Simulation summary

According to transition-state theory on HSE06-D3(BJ)//r2SCAN+rVV10, the reaction Ge-H* + Ge2H6 → Ge-GeH2(GeH3)* + H2 on Si0.5Ge0.5(100)-(2×1) with the dangling bond of each dimer atom saturated by one H (1.22 nm² cell, gas at 10 Pa) (remark: r2SCAN+rVV10 missed its lab check on sticking probabilities; a lower path may exist; one random arrangement of the alloy) has a lg(r_net / s⁻¹) per site, competing pathways excluded, T = 150 °C of -16.5, a lg(r_net / s⁻¹) per site, competing pathways excluded, T = 250 °C of -13.2, a lg(r_net / s⁻¹) per site, competing pathways excluded, T = 350 °C of -11.0 and a lg(r_net / s⁻¹) per site, competing pathways excluded, T = 450 °C of -9.3.
At the HSE06-D3(BJ)//r2SCAN+rVV10 level, the reaction HfCl4 → HfCl3* + Cl* (dissociative adsorption) on monolayer h-BN (1.35 nm² cell) (remark: r2SCAN+rVV10 missed its lab check on barriers; the saddle may be that of another motion) shows an activation energy from the adsorbed state of 2.75 eV, an E(TS) − E(separated reactants) of 2.24 eV, a reverse barrier of 0.15 eV and an effective activation barrier E_eff (maximum height of any state above any preceding state) of 2.75 eV.